Calculated properties

ZrSn2S3Se3 (R3) was studied in r2SCAN+rVV10, where its enthalpy of formation equals -0.84 eV atom⁻¹.
Hg4Mg2SeTe5 (Cm) was studied in revPBE0, where its calculated smallest direct gap equals 1.266 eV.